crystal; space group; case; functional; remark; result
Zr; P6₃/mmc, #194; 1/3[1̄21̄0](101̄1) slip; LDA on r²SCAN geometries; not checked against measurements; unstable stacking-fault energy, relaxed only along the normal 613 mJ/m²
(001)-oriented SrRuO₃/P4mm-PbTiO₃/SrRuO₃ heterostructure with SrO-terminated electrodes under short-circuit boundary conditions; -; 17 cation planes thick, ending in TiO2, cubic perovskite SrRuO3 strained to fit the film, abrupt single-domain model, with Hf in place of all the outermost cations at its top interface, polarized toward the top interface, at the interface that the polarization points away from; r²SCAN+rVV10; not checked against measurements; "areal number density of film Ti to electrode Sr contacts 26.6 per nm²; shortest contact distance between film Ti and electrode Sr atoms 3.36 angstrom; mean interfacial bond length between film Ti and electrode Sr 3.36 angstrom; areal number density of film Pb to electrode Sr contacts 6.6 per nm²; shortest contact distance between film Pb and electrode Sr atoms 4.03 angstrom; mean interfacial bond length between film Pb and electrode Sr 4.03 angstrom"
amorphous SiO2 with one OH group to six Si (modelled as Si36O75H6); -; reaction Si-O + NH3 → Si-NH2 + H-O of one molecule with one Si-O bond, at one 1.63 Å bond picked for a low transition state, with the attacked Si bonded to 4 O, and the leaving O to 2 Si at an angle of 138° to the bond; r²SCAN+rVV10; "barely checked against measurements; the glass is a bond-switching model; probably about 0.2 eV too low, to judge by coupled cluster on molecules"; "barrier height ΔE‡ relative to the infinitely separated molecule and glass 0.24 eV; ΔE‡ relative to the molecule's lowest minimum beside the bond 0.78 eV"
ligand exchange [Fe(H₂O)₆]³⁺ + Cl⁻ → [FeCl(H₂O)₅]²⁺ + H₂O in water; -; -; ωB97M-V/SMD//B3LYP-D4 with no outer waters; "this method missed its lab check; the method's mean absolute error on like measurements is 8.1 log units"; "log10 of the stability constant at 25 °C 14.5; ΔrG⦵(25 °C) -82.6 kJ mol⁻¹"
5-layer stack of MoS2 in AbA BcB CbC AcA CaC stacking; -; sites lettered from the bottom, anions in capitals; r²SCAN+rVV10; not checked against measurements; "average electrostatic potential at the atoms of layer 2 relative to those of layer 1 (layers numbered from the bottom) -47.4 mV; areal density of electrons transferred upward from layer 1 to layer 2 1.70 ×10¹² cm⁻²; average electrostatic potential at the atoms of layer 3 relative to those of layer 2 (layers numbered from the bottom) 0.3 mV; areal density of electrons transferred upward from layer 2 to layer 3 0.00 ×10¹² cm⁻²; average electrostatic potential at the atoms of layer 4 relative to those of layer 3 (layers numbered from the bottom) 55.5 mV; areal density of electrons transferred upward from layer 3 to layer 4 -1.77 ×10¹² cm⁻²"
neutral B atom interacting with a neutral Pt atom in vacuum; -; lowest electronic state found, the interaction energy over the bare nuclei's repulsion; scalar-relativistic r²SCAN; not checked against measurements; "screening function at an interatomic distance of 0.2 Å 0.220; screening function at an interatomic distance of 0.25 Å 0.169; screening function at an interatomic distance of 0.3 Å 0.133; screening function at an interatomic distance of 0.35 Å 0.105; screening function at an interatomic distance of 0.4 Å 0.0837; screening function at an interatomic distance of 0.45 Å 0.0672"
Pca2_1 HfO₂:(Y,Si) with 6.25% Y and 3.12% Si on the cation sublattice and 1.56% charge-compensating V_O on the O sublattice; -; stress-free, one quasi-random Hf29Y2SiO63 cell; HSE06 hybrid DFT; not checked against measurements; "a-axis length 5.254 angstrom; unit-cell parameter b 5.053 angstrom; c lattice parameter 5.083 angstrom"
a-SiO₂ with a surface OH coverage of 4.1 per nm²; -; "Mo(CO)6 adsorbed on a full inhibitor layer of 2,2,6,6-tetramethyl-3,5-heptanedione (enol) (bound by Hthd + OH* → C11H19O2* + H2O; 1.4 per nm²), 1.45 nm² cell"; transition-state theory on rev-vdW-DF2//r²SCAN+rVV10; "not checked against measurements; one patch of a glass that a learned potential made; the reference layer relaxed to a lower form; the slab has a lower form; with estimated vibrations"; decadic logarithm of the molecular desorption rate constant in s⁻¹ at 150 °C 12.5
am-In₂O₃; -; "O atom (bonded to 3 In; 3.05 Å from the defect) at interstitial H (charge -1; as a hydroxyl; nearest metals In at 2.7 Å, In at 2.8 Å, In at 2.9 Å, In at 3.0 Å and In at 3.1 Å)"; r2SCAN meta-GGA; "not checked against measurements; a learned potential made the glass; it may ionize in a larger cell; metals trap two of the electrons, and in HSE06 such forms are almost never as stable as charge +1; without the cell's charged background, about 0.2 eV higher per unit of positive charge; with the core hole its sign may differ"; "O 1s XPS binding energy shift (initial-state approximation) referenced to the mean of all O sites in the defect-free film -0.29 eV; initial-state O 1s core-level binding energy shift relative to the same atom in the defect-free structure -0.12 eV"
a-InGaZnO₄ (cooling rate 270 K/ps); -; "O atom (bonded to 2 In and 1 Ga; 3.06 Å from the defect) at an O vacancy holding one H (charge -1; as H on metal; the missing O was bonded to 2 In, 1 Ga and 1 Zn; nearest metals In at 1.9 Å, Ga at 1.9 Å, Zn at 2.0 Å, In at 2.7 Å and Ga at 3.6 Å)"; r2SCAN meta-GGA; "not checked against measurements; a learned potential made the glass; it may ionize in a larger cell; metals trap two of the electrons, and in HSE06 such forms are almost never as stable as charge +1; without the cell's charged background, about 0.2 eV higher per unit of positive charge; with the core hole its sign may differ"; "O 1s XPS binding energy shift (initial-state approximation) referenced to the mean of all O sites in the defect-free film -0.34 eV; initial-state O 1s core-level binding energy shift relative to the same atom in the defect-free structure -0.16 eV"
Si0.5Ge0.5(100)-(2×1), with one H on each dimer atom; -; etch step (*Ge)(*GeH)(*Si)SiH + H2O(g) → (*Ge)(*GeH)(*Si)Si(OH) + H2(g) (H2O replacing H), at a site where one Si atom starts bonded to H at 1.49, Si at 2.36, Ge at 2.40, Ge at 2.45 Å, 1.22 nm² cell; RPBE//r²SCAN+rVV10; "r2SCAN+rVV10 missed its lab check on barriers; one random arrangement of the alloy"; "activation energy from the adsorbed state 1.55 eV; transition-state energy relative to the separated reactants 1.67 eV; ETS − E_products(ads) 2.03 eV; effective activation energy Ea,eff (largest uphill climb from any state to a later one, desorption included) 1.67 eV"
3C-SiC; F4̄3m, #216; magnesium interstitial defect, in the growth that favours it most, with chemical potentials relative to the elements of -0.01 eV for Mg; r²SCAN with HSE06 band edges; "a lower state may be missing; not checked against measurements"; "formation energy in the +2 charge state with the Fermi level at the valence band maximum 2.33 eV; defect formation energy at mid-gap 4.56 eV"